Zn_Co at the Σ11 (113)[1-10] symmetric tilt grain boundary in CaF2-type CoSi$_2$ (on the most open Co site of the GB, 1 solute/0.94 nm²) was studied in DFT (r2SCAN) (remark: not checked against measurements), where its E$_{seg}$ relative to a substitutional site in bulk CoSi$_2$ (negative if bound) equals -0.22 eV.